Computed values

| Formula | Space group | System | Method | Remark | Result |
|---|---|---|---|---|---|
| MgBe2S3 | Cc | Mg on Be's site, site 4a at 0.5 0.24 0.99 | r2SCAN with HSE06 band edges | - | N_unpaired (q = +1) 1; N_unpaired (q = 0) 0.00 |
| paracostibite (CoSbS) | - | point defect Vac(Co) | r2SCAN with HSE06 band edges | further charges may be stable | N_unpaired (q = 0) 1; N_unpaired (q = -1) 0.00 |
| cubic copper tin tungsten sulfide Cu₆SnWS₈ | F-43m | point defect Sn(Cu), at the chemical potential limit most favorable to the defect | r2SCAN with HSE06 band edges | further charges may be stable | energy of formation for net charge +1 with the electron chemical potential at the VBM 0.68 eV; energy of formation for net charge 0 with the electron chemical potential at the VBM 2.24 eV |
| LaRh2Si2 | I4/mmm | neutral Si vacancy, Si-rich | r²SCAN | - | formation energy before relaxation 3.20 eV; Δμ_tot 0.0 Bohr magnetons |
| cubic ZnTe | - | (Vac(Zn) + Vac(Zn)) complex | HSE06 | the host may rearrange around v_Zn–v_Zn(0); v_Zn–v_Zn can rearrange into a lower defect | pair binding energy for Fermi energy at the valence band edge (positive if bound) 1.07 eV; pair binding energy for neutral pair from neutral constituents (positive if bound) 1.07 eV |
| hexagonal Ba₃CoC₃N₃ | P6₃/m | (0001) facet, Ba₃CoC₃N₃ termination above Ba₃CoC₃N₃, from the bulk band edges | r²SCAN | - | VBM depth below vacuum 2.20 eV |
| trigonal silver indium selenide AgInSe₂ | P3m1 | (11-20) facet, AgInSe₂ termination above AgInSe₂ | r2SCAN+rVV10 | - | surface formation energy 0.25 J/m^2 |
| Ti₃Te₂Se₂ | C2/m | random alloy | r2SCAN+rVV10 | - | mean first-shell distance R for Ti–Te pairs 2.80 angstrom; mean first-shell distance R for Ti–Se pairs 2.66 angstrom |
| monoclinic Ba₂Sc₂B₄O₁₁ | C2/c | point defect Zr(Sc), Wyck. 4c, x/a = 0.25, y/b = 0.25, z/c = 0 | r2SCAN with HSE06 band edges | further charges may be stable | emission linewidth at 300 K for hole capture by the 0 charge state 0.73 eV |
| HgCd7Te8 | F-43m | interstitial Cd | r2SCAN+rVV10 with HSE06 band edges | further charges may be stable | double donor level (2+/+) above Ev 1.24 eV; double donor level (2+/+) below Ec 0.04 eV; donor level (+/0) above Ev 1.27 eV; donor level (+/0) below Ec 0.01 eV |
| wurtzite ZnO | P63mc | Si on Zn's site next to a vacancy of O | r²SCAN | Si_Zn–v_O(+4) may not be converged | metastable transition level (4+/3+) above Ev 0.68 eV |
| hexagonal palladium vanadium sulfide PdVS₂ | P-6m2 | (10-11) facet, V termination above S | r²SCAN | - | WF 3.95 eV |
| orthorhombic sodium platinum selenide Na₂PtSe₂ | Cmc2₁ | point defect Vac(Se), at (0, 0.05, 0.26) on Wyckoff site 4a, growth optimized to form this defect | r2SCAN with HSE06 band edges | further charges may be stable | formation energy with the Fermi level at midgap 1.82 eV |
| orthorhombic ordered Cd₀.₇₅Zn₀.₂₅O | Pmn2₁ | (110) facet, Cd termination above O and Cd, from the bulk band edges | HSE06 | - | electron affinity 5.01 eV |
| PbS3 | P21/m | (001) surface, ending in S over S and S, from the bulk band edges | HSE06 | - | VBM depth below vacuum 5.09 eV |
| HfOS | P213 | S vacancy | DD-RSH-CAM | further charges may be stable | double donor level (2+/+) above Ev 2.52 eV; double donor level (2+/+) below Ec 1.85 eV; donor level (+/0) above Ev 2.91 eV; donor level (+/0) below Ec 1.45 eV |